Calculated properties

Calculations on monoclinic Pt3TeS5 in Cm with r2SCAN+D3(BJ) yield a density of states within about 0.4 eV of the Fermi level of 0.151 states/eV per atom. With SevenNet-l3i5 (machine-learned potential), we obtain for SnSe2O6 in P21/c (-1.2% biaxial strain in the (100) plane) an energy relative to the unstrained cell of 0.616 meV/atom and a mean in-plane stress, positive in tension of -0.512 GPa. Calculations on tetragonal ordered AlAs0.8Sb0.2 in I-4m2 (uniaxial strain ε = +1% along [001]) with HSE06 yield a theoretical band gap of 1.8 eV. With TASK, we obtain for In8P7As in R3m a theoretical smallest direct gap of 1.396 eV. Calculations on NaIn3P2Te2 in P-4m2 (-2% biaxial strain in the (001) plane) with CHGNet 0.3.0+D3(BJ) (machine-learned potential) (remark: without LO-TO splitting) yield a highest zone-center phonon frequency of 257 cm⁻¹. Calculations on tetragonal BaSrCa2Cu in P4/mmm with PBEsol+D3(BJ) yield a density of states within about 0.2 eV of the Fermi level of 0.999 states/eV per atom. Calculations on CsZn4P2As in P4/mmm with r²SCAN yield a formation energy of -0.4 eV per atom. Calculations on rhombohedral IrCu5 in R32 with LDA (remark: doubtful: it includes the strain energy of another functional's geometry) yield a formation energy of 0.1 eV per atom. With PBEsol, we obtain for Ca5Te3SSe in Cm a volume of 28 Å³ per atom. Calculations on ZrTi2Pd3Zn6 in Imm2 with vdW-DF-cx (remark: doubtful: it includes the strain energy of another functional's geometry) yield a formation energy of -0.4 eV per atom. With PBEsol+SOC, we obtain for tetragonal LaV2Si2C in P4/mmm a density of states within about 0.2 eV of the Fermi level of 0.626 states/eV per atom. Calculations on monoclinic ordered Ga0.5Al0.5P0.75Sb0.25 in C2 (lattice parameters set to Ga2Al2As3Sb values) with r2SCAN+D3(BJ) yield a theoretical smallest direct gap of 1.363 eV.